| compound | space group | case | functional | quadrupole coupling eQVzz/h of ²⁷Al [MHz] | net spin on the atom (in its Voronoi cell) [electrons] |
|---|---|---|---|---|---|
| wurtzite AlN | P6_3mc | germanium–hafnium complex (GeAl–HfAl), charge -1, spin 1/2, about Cs symmetry, nucleus: Al with 4 N at 1.87 to 1.90 Å, 3.01 Å from the atom with the most spin, mean of 2 alike | DD-PBE0 on HSE06 geometries | -3.04 | 0.033 |